Simulation summary

Q: What does GGA-PBEsol give for Na₂CdBr₂Cl₂ (space group Cmmm)?
A: The isotropic aggregate V_S is 1.686 km/s and the Debye temperature from elastic constants is 187.8 K.

Q: What does r²SCAN give for Al2SiGeO6 (space group P31m)?
A: The isotropic aggregate V_S is 4.836 km/s and the Debye temperature from elastic constants is 715.4 K.

Task: estimate the PET-MAD-S 1.6 (machine-learned potential) result for Zn₅Te₂SSe₂ (space group P1).
Answer: isotropic aggregate V_S 2.298 km/s and Debye temperature from elastic constants 263.8 K

Task: estimate the PET-OMat-S (machine-learned potential) result for Ag₄In₄Te₃Se₅ (space group P1).
Answer: isotropic aggregate V_S 1.542 km/s and Debye temperature from elastic constants 164.0 K

Task: estimate the MACE-MPA-0 (machine-learned potential) result for Hf₃Cr₃As₂P (space group P6̄) (remark: doubtful: it relaxed to a cell whose proportions differ from the given one's by over 8%).
Answer: isotropic aggregate V_S 2.570 km/s and Debye temperature from elastic constants 344.9 K

Task: estimate the MACE-MPA-0 (machine-learned potential) result for Ca₃SnPb₂Hg₃O₆Cl₆ (space group Cm).
Answer: isotropic aggregate V_S 1.620 km/s and Debye temperature from elastic constants 194.4 K

Task: estimate the MACE-MPA-0 (machine-learned potential) result for Mg2CdZn3S6 (space group P31m).
Answer: isotropic aggregate V_S 2.637 km/s and Debye temperature from elastic constants 313.3 K

Q: What does PET-MAD-S 1.6 (machine-learned potential) give for YScTe₄ (space group C2/c)?
A: The isotropic aggregate V_S is 1.777 km/s and the Debye temperature from elastic constants is 186.0 K.

Task: estimate the PET-OMat-S (machine-learned potential) result for CoRu₃Cu₂Al₆ (space group I4mm).
Answer: isotropic aggregate V_S 3.628 km/s and Debye temperature from elastic constants 508.7 K

Task: estimate the SevenNet-l3i5 (machine-learned potential) result for Y₃Sc₂InN₆ (space group Pmm2).
Answer: isotropic aggregate V_S 4.165 km/s and Debye temperature from elastic constants 578.3 K

Q: What does r²SCAN give for Sc₂Zr₆SO (space group Fm3̄m)?
A: The isotropic aggregate V_S is 3.305 km/s and the Debye temperature from elastic constants is 397.2 K.

Task: estimate the SevenNet-l3i5 (machine-learned potential) result for Ba₂Y₄Se₃S₃ (space group C2/m).
Answer: isotropic aggregate V_S 2.392 km/s and Debye temperature from elastic constants 268.4 K

Q: What does PET-OMat-S (machine-learned potential) give for Fe₃Co₄PdB₈ (space group P1)?
A: The isotropic aggregate V_S is 4.042 km/s and the Debye temperature from elastic constants is 667.9 K.

Task: estimate the MACE-MPA-0 (machine-learned potential) result for HfTiVTa₂C₅ (space group Pm).
Answer: isotropic aggregate V_S 4.355 km/s and Debye temperature from elastic constants 648.6 K

Task: estimate the MACE-MPA-0 (machine-learned potential) result for Rb8Pt2As3P (space group Cm).
Answer: isotropic aggregate V_S 1.065 km/s and Debye temperature from elastic constants 103.6 K

Task: estimate the GGA-PBEsol result for GaAlSb₂ (space group I4̄2d).
Answer: isotropic aggregate V_S 2.482 km/s and Debye temperature from elastic constants 267.8 K

Q: What does GGA-PBEsol give for Mg₂GeSiO₆ (space group P2₁/c)?
A: The isotropic aggregate V_S is 5.456 km/s and the Debye temperature from elastic constants is 875.1 K.

Task: estimate the SevenNet-0 (machine-learned potential) result for Be₂In₄SiGeN₈ (space group Amm2).
Answer: isotropic aggregate V_S 3.442 km/s and Debye temperature from elastic constants 495.9 K

Q: What does SevenNet-0 (machine-learned potential) give for HfZrTiNi₄As₂P₂ (space group Pm)?
A: The isotropic aggregate V_S is 2.541 km/s and the Debye temperature from elastic constants is 344.3 K.

Task: estimate the PET-OMat-S (machine-learned potential) result for VFeCo4B8 (space group C2/m).
Answer: isotropic aggregate V_S 4.670 km/s and Debye temperature from elastic constants 783.4 K

Q: What does GGA-PBEsol give for B₅N₄P (space group I4̄)?
A: The isotropic aggregate V_S is 9.295 km/s and the Debye temperature from elastic constants is 1593 K.

Task: estimate the r²SCAN result for InAl₃As₂Sb₂ (space group Cm).
Answer: isotropic aggregate V_S 2.721 km/s and Debye temperature from elastic constants 299.0 K

Task: estimate the GGA-PBEsol result for Mn₃Fe₄ (space group I4mm) (remark: doubtful).
Answer: isotropic aggregate V_S 4.003 km/s and Debye temperature from elastic constants 604.7 K

Q: What does MACE-MPA-0 (machine-learned potential) give for Mg2Hg4S2Te3Se (space group Cm)?
A: The isotropic aggregate V_S is 1.487 km/s and the Debye temperature from elastic constants is 157.6 K.